Simulation summary

formula; space group; system; functional; remark; result
amorphous 3:2:1 indium-gallium-zinc oxide; -; O atom (bonded to 3 In at 2.05 to 2.12 Å), no defects, quench #4; HSE06 on r2SCAN geometries; "such values missed their lab check; a learned potential made the glass"; ¹⁷O QCC (C_Q) 5.67 MHz
MoO2F2(ads) → MoOF2(ads) + O(ads) on Mo(110) at a CH3 precoverage of 7.1 nm⁻²; -; lateral cell area: 1.12 nm²; harmonic transition-state theory on optB88-vdW//rev-vdW-DF2; "the same calculation in rev-vdW-DF2 missed its lab check on clean surfaces' barriers; may be too fast, as any rise to the separated fragments isn't counted"; "log₁₀ of the forward rate constant kf (s⁻¹) at 200 °C 5.2; log₁₀ of the forward rate constant kf (s⁻¹) at 300 °C 6.6; log₁₀ of the forward rate constant kf (s⁻¹) at 400 °C 7.6; log10 γ (reaction probability per gas-phase collision with the surface, no blocking by the layer, 300 °C) 0.0"
single Bi adatom at a type-A step edge (square microfacet) of Ir(111); -; -; transition-state theory on RPBE with r2SCAN+rVV10's prefactor; the same calculation in r2SCAN+rVV10 missed its lab check on barriers; "step-down hop rate per path at 25 °C 5.7e+09 s⁻¹; step-down hop rate per path at 100 °C 1.7e+10 s⁻¹; step-down hop rate per path at 250 °C 5.8e+10 s⁻¹"
freestanding (111)-oriented nonpolar Pbcn Hf0.5Zr0.5O2 thin film with a thickness of 5 cation layers; -; indexing cell: 4.9 × 5.7 × 5.2 Å, cation order: alternating Hf/Zr planes, HF coverage: 1 per 48 Å² cell on each face; r2SCAN+rVV10; "not checked against measurements; it may have no barrier to the lower form; sensitive to the arrangement of H; only metastable"; absolute vacuum-level difference between the two surfaces 0.10 eV
amorphous In-Ga-Zn oxide (In:Ga:Zn = 1:4:1); -; "O atom (bonded to 1 In and 2 Ga; 1.72 Å from the defect) at interstitial H (charge +1; as a hydroxyl; nearest metals Ga at 2.3 Å, Zn at 2.3 Å, Ga at 2.4 Å, Ga at 2.5 Å and In at 2.8 Å)"; LAK on r2SCAN geometries; "such values missed their lab check; a learned potential made the glass"; ¹⁷O QCC (C_Q) 4.59 MHz
HfO2 + 18.8 at.% Eu (cation basis), orthorhombic Pbca, antipolar, with 4.69% of O sites empty to balance the dopant charge; -; fully relaxed Hf26Eu6O61 supercell, one special quasi-random structure; r2SCAN+rVV10; a more distorted form of the stress-free antipolar phase is lower; "mean net Bader charge of Eu 2.21 e; mean net Bader charge of Hf 2.72 e; mean net Bader charge of O -1.38 e"
4H-silicon carbide; -; vacancy–C complex (Va_Si–C_Si), Si(h) and Si(k) sites, total magnetization 3 μ_B (q = -1) and 2 μ_B (q = -2); r2SCAN; "the spin is unsure; such values missed their lab check"; emission linewidth at 0 K for hole capture by the -2 charge state 0.35 eV
aqueous-phase scission of the gallium–oxygen bond in GaF2(H2O)-OGa(OH)2(H2O) (a molecular model for Ga2O3) by H3PO4; -; 3 additional explicit waters, etchant concentration 1 mol L⁻¹, via initial coordination of the entering ligand to the metal, not the lowest route located; ωB97M-V/SMD//B3LYP-D4; "this method missed its lab check; the metal has fewer neighbors than in many solids, so may react far more easily than its film; the metal may hold too few waters; ωB97M-V's barriers on metals are below measured ones; forms with a further bridge, which can be much lower, were left out"; effective activation Gibbs energy at 25 °C (maximum rise above the lowest preceding minimum, reactants included) 41.3 kJ mol⁻¹
amorphous 10:1:1 indium-gallium-zinc oxide; -; "Zn atom (bonded to 4 O; 2.82 Å from the defect) at an O vacancy holding one H (charge -1; as H on metal; the missing O was bonded to 4 In; nearest metals In at 2.0 Å, In at 2.0 Å, In at 2.5 Å, In at 2.5 Å and Zn at 3.4 Å)"; HSE06 on r2SCAN geometries; "such values missed their lab check; a learned potential made the glass; it may ionize in a larger cell; metals trap two of the electrons, and in HSE06 such forms are almost never as stable as charge +1"; electric quadrupole interaction constant C_Q(⁶⁷Zn) 20.7 MHz
amorphous In-Ga-Zn oxide (In:Ga:Zn = 1:3:2); -; "Zn atom (neighbours O at 1.90, 1.95, 2.00 and 2.03 Å; nearest metal Zn at 2.88 Å; 3.94 Å from the defect) at interstitial H (charge +1; as a hydroxyl; nearest metals Zn at 2.3 Å, Ga at 2.3 Å, Zn at 2.8 Å, Ga at 2.9 Å and Ga at 3.0 Å)"; HSE06 on r2SCAN geometries; "such values missed their lab check; a learned potential made the glass; includes a lasting rearrangement of the glass"; "electric quadrupole interaction constant C_Q(⁶⁷Zn) -25.5 MHz; asymmetry parameter η of the electric field gradient tensor 0.16"
Ni(PF3)4 adsorbed on Al/Ni-terminated NiAl(110) precovered with 4.9 C2H5 per nm²; -; 1.64 nm² cell; optB88-vdW//rev-vdW-DF2; the same calculation in rev-vdW-DF2 missed its lab check on clean surfaces; "ΔE_ads (negative for stable adsorption) -0.72 eV; weakening of adsorption relative to the clean surface (positive if weaker) -0.08 eV"
β-gallia; C2/m; Li replacing Ga, charge +1, spin 3/2, on the Ga site with 4 O at a mean 1.84 Å, about Cs symmetry, nucleus: O with 2 Ga at 1.89 to 2.01 Å and 1 Li at 1.92 Å, 2.98 Å from the atom with the most spin, mean of 2 alike; DD-PBE0 on HSE06 geometries; the ground state is unsure; "isotropic hyperfine parameter a for ¹⁷O -20.7 MHz; ¹⁷O dipolar hyperfine coupling T (A∥ = a_iso + 2T) -42.0 MHz; ¹⁷O CQ -12.4 MHz; ∫(ρ↑ − ρ↓) dV over the atom's Voronoi cell 0.826 electrons"
3C-SiC (F-43m) with S on 1.56% of the Si sites (7.6×10²⁰ cm⁻³); -; periodic array of neutral dopants, at the undoped r2SCAN lattice, site symmetry -43m, no spin-orbit coupling; TASK on r2SCAN geometries; "not checked against measurements; another form is close in energy, and other methods may prefer it"; EF − E_CBM 0.617 eV
SiH3Cl* → SiH3* + Cl* on Ni/Si-terminated NiSi(111) with 2.6 preadsorbed PF3 per nm²; -; lateral cell area: 1.16 nm²; rev-vdW-DF2; "this method missed its lab check on clean surfaces' barriers; an adsorbed state may be short-lived"; barrier height from the adsorbed reactant to the transition state 0.58 eV
α-cristobalite SiO2(101) surface with 4.9 single silanol groups/nm²; -; "reaction O-AlMe2* + H2 → O-AlHMe* + CH4 (co-reactant's ligand exchange; following O-H* + AlMe3 → O-AlMe2* + CH4; the grafted Al is bonded to one O and one OH of the surface), lateral cell size 1.63 nm²"; HSE06-D3(BJ)//r2SCAN+rVV10 with a CCSD(T) cluster correction; r2SCAN+rVV10 missed its lab check on barriers; "barrier height ΔE‡ referenced to the adsorbed reactant state 1.95 eV; relative energy of the TS (separated reactants = 0) 1.90 eV; reverse barrier from the adsorbed products 1.59 eV"
the product complex of the gas-phase ligand exchange NbH2F3 + AlH3 → NbH3F2 + AlH2F; -; singlet; ωB97M-V//ωB97X-D3(BJ); not checked against measurements; enthalpy change from the free reactants at 298 K -181.8 kJ mol⁻¹
amorphous In-Ga mixed oxide with a molar In-to-Ga ratio of 1:5; -; "Ga atom (bonded to 5 O; 3.85 Å from the defect) at interstitial H (charge -1; as H on metal; nearest metals Ga at 1.5 Å, Ga at 3.0 Å, Ga at 3.0 Å, Ga at 3.2 Å and Ga at 3.3 Å)"; r2SCAN; "such values missed their lab check; a learned potential made the glass; usually not the lowest form at this charge"; "quadrupole interaction constant C_Q of the ⁷¹Ga nucleus -16.3 MHz; asymmetry parameter η of the electric field gradient tensor 0.75"
gas-phase dissociation YPhCl2⁺ (rearranged) → YCl2⁺ + Ph; -; -; ωB97M-V//ωB97X-D3(BJ); not checked against measurements; dissociation energy D_0 2.30 eV
amorphous In-Ga mixed oxide with a molar In-to-Ga ratio of 1:2; -; "O atom (bonded to 1 In and 2 Ga; 3.31 Å from the defect) at interstitial H (charge -1; as H on metal; nearest metals Ga at 1.8 Å, In at 2.0 Å, In at 2.7 Å, Ga at 3.2 Å and In at 3.4 Å)"; HSE06 on r2SCAN geometries; "such values missed their lab check; a learned potential made the glass; usually not the lowest form at this charge"; ¹⁷O QCC (C_Q) 5.48 MHz
rutile SnO2; P42/mnm; Cr on Sn's site, charge +2, spin 1, about C2v symmetry, nucleus: Sn with 6 O at 2.02 to 2.24 Å, 3.58 Å from the atom with the most spin, mean of 2 alike; DD-PBE0 on HSE06 geometries; the isotropic part lacks core polarization; "¹¹⁹Sn isotropic hyperfine parameter -26.0 MHz; anisotropic ¹¹⁹Sn hyperfine coupling constant b (A∥ = a + 2b) -0.83 MHz"
hydroxylated (0001) slab of hexagonal La2O3 (OH coverage: 10.0 nm⁻²); -; "surface O atom (bonded to 5 La; 3.4 Å below the adsorbate-free surface's top heavy atom) beside the adsorbed product of the step O-H* + O-AlMe2* → (O)2AlMe* + CH4 (earlier: AlMe3 monomer binds at O-H and loses Me as CH4), θ = 0.83 nm⁻²"; PBEsol ΔSCF on r2SCAN+rVV10 geometries; "its lab check passed, but had no case like this; one of several forms of this termination; the surface is metastable, as it has a lower form; the substrate's O line converged slowly; the product may have lower forms; a little less sure, as it converged slowly"; O 1s CLS relative to the substrate component -0.45 eV
Ca-substituted ZnS in the layered hexagonal phase, kept flat, with Ca at 4.17% cation-site occupancy; -; fully relaxed Zn46Ca2S48 supercell, one special quasi-random structure; r2SCAN+rVV10; the same calculation in HSE06 missed its lab check; calculated band gap Eg (counting any defect levels) 1.94 eV
ZrO2(-111) (monoclinic, clean surface); -; "surface O atom (bonded to 2 Zr, and to C of the adsorbate; level with the adsorbate-free surface's top heavy atom) beside intact adsorbed dicobalt hexacarbonyl tert-butylacetylene, θ = 0.75 nm⁻²"; r2SCAN ΔSCF on r2SCAN+rVV10 geometries; "its lab check passed, but had no case like this; at best metastable, as a reacted form is lower; less sure, as electrons probably drifted into a level that the hole pulls down"; "BE(O 1s) relative to E_vac of the surface prior to adsorption (single-line experimental calibration) 536.41 eV; O 1s CLS relative to the substrate component 1.26 eV; final-state relaxation term in BE(O 1s) − BE(substrate O 1s) 0.55 eV"
CuCl(110) slab; -; reaction Cu* + Cl* + C2H6(g) → Cu(C2H5)* + HCl(g) at a top Cu atom (originally bonded to 3 Cl), A = 1.60 nm² per surface cell; RPBE//r2SCAN+rVV10; "not checked against measurements; the whole slab distorted, so it may not be the real surface"; ΔE_rxn for the ligand-uptake step 1.82 eV
short-circuited Cr/BaTiO3/Cr heterostructure (tetragonal P4mm film, all layers (001)-oriented); -; 17 cation planes thick, ending in BaO, bcc Cr strained to fit the film, started as one domain, polarity named as it started, at the interface that the polarization points toward; r2SCAN+rVV10; "not checked against measurements; the film split into two opposed domains, so its polarization and field are only means"; "number of contacts per unit area between film O and electrode Cr atoms 6.4 per nm²; minimum distance between O in the film and Cr in the electrode 1.75 Å; average O(film)–Cr(electrode) contact distance 1.75 Å; number of contacts per unit area between film Ba and electrode Cr atoms 31.8 per nm²; minimum distance between Ba in the film and Cr in the electrode 2.75 Å; average Ba(film)–Cr(electrode) contact distance 3.48 Å"
attack of aqueous F⁻ that breaks the Si–Si bond of the SiGe cluster model Si(OH)3-Si(SiH3)2GeH3; -; 3 additional explicit water molecules, 1 M etchant, associative mechanism; LC-ωPBE-D3(BJ)/SMD//B3LYP-D4; this method missed its lab check; "effective activation Gibbs energy at 25 °C (maximum rise above the lowest preceding minimum, reactants included) 52.2 kJ mol⁻¹; log10 of the Eyring rate constant per bond (s⁻¹) at 25 °C and 1 M etchant 3.7"
gas-phase protolysis Nb((CH3)3CN)(N(CH3)2)3 + CH3OH → Nb((CH3)3CN)(N(CH3)2)2(CH3O) + HN(CH3)2; -; -; transition-state theory with Eckart tunneling on ωB97M-V//ωB97X-D3(BJ); "this method missed its lab check on rates; overstated, as the saddle lies below the reactants"; "base-10 logarithm of the high-pressure-limit probability of reaction per collision at 100 °C -2.7; base-10 logarithm of the high-pressure-limit probability of reaction per collision at 200 °C -3.3; base-10 logarithm of the high-pressure-limit probability of reaction per collision at 300 °C -3.7; base-10 logarithm of the high-pressure-limit probability of reaction per collision at 400 °C -4.0"
LaCl3(10-10); -; ligand transfer Cl* + Hacac → acac* + HCl, which hands acac to a top La atom (originally bonded to 8 Cl), 1.96 nm² cell; HSE06-D3(BJ)//r2SCAN+rVV10; not checked against measurements; "pre-reaction adsorption energy, negative for a bound state -1.35 eV; ΔE (separated reactants → separated products) -0.26 eV; energy of reaction from the isolated reactants to the adsorbed products, without desorption -0.56 eV; desorption energy (E_des) of the gas-phase product 0.30 eV"
iron monoaluminide; Pm-3m; shear plane (112), shear direction [-1-11], remaining stresses zero; r2SCAN; "a lower, probably false magnetic state was set aside; run without spin, though a magnetic state lies lower at the highest stress; past the first instability in r2SCAN"; "strain normal to the shear plane at 26.2% shear strain 4.7 %; strain normal to the shear plane at 27.1% shear strain 4.9 %; strain normal to the shear plane at 28% shear strain 5.1 %"
Al,Ta-codoped polar orthorhombic Hf0.5Zr0.5O2 (Pca2₁) with 6.25% Al and 6.25% Ta on the cation sites; -; (001) layer under equibiaxial strain of 0%, one Hf14Zr14Al2Ta2O64 special quasi-random cell, domain-wall-free switching with interchange of spacer and polar sublayers; r2SCAN+rVV10; -; "average anion displacement relative to the cations 0.505 Å; path-averaged dynamical charge of the anion -1.96 e"
amorphous In-Ga mixed oxide with a molar In-to-Ga ratio of 2:1; -; "In atom (with a share of the trapped electrons; neighbours O at 2.18, 2.24, 2.25 and 2.36 Å; nearest metal In at 3.08 Å; 1.6 Å from the defect) at an O vacancy holding one H (charge -1; as H on metal; the missing O was bonded to 2 In and 2 Ga; nearest metals In at 1.6 Å, In at 2.0 Å, Ga at 2.2 Å, Ga at 3.0 Å and Ga at 3.3 Å)"; r2SCAN ΔSCF; "not checked against measurements; a learned potential made the glass; it may ionize in a larger cell; metals trap two of the electrons, and in HSE06 such forms are almost never as stable as charge +1; includes a lasting rearrangement of the glass; without the cell's charged background, about 0.2 eV higher per unit of positive charge"; In 3d chemical shift in binding energy, referenced to the average of all In sites in the defect-free film -0.74 eV
amorphous In-Ga-Zn oxide (In:Ga:Zn = 1:2:1); -; "H atom (neighbours Ga at 1.62 Å (which has 4 O), Zn at 2.05 Å (4 O); nearest O at 2.63 and 2.72 Å) at an O vacancy holding two H (charge 0; as two H on metals; the missing O was bonded to 2 Ga and 1 Zn; nearest metals Ga at 1.7 Å, Zn at 2.6 Å, Ga at 2.6 Å, Ga at 3.1 Å and Ga at 3.1 Å)"; r2SCAN; "such values missed their lab check, which had only other elements; a learned potential made the glass; includes a lasting rearrangement of the glass"; "C_Q(²H) 0.057 MHz; asymmetry parameter η of the electric field gradient tensor 0.29"